Computed values

With DFT-r2SCAN, we obtain for interstitial Br in hexagonal YGdO₂ [P6₃/mmc] a change of the cell's net moment with one Br atom added of 0.70 μB.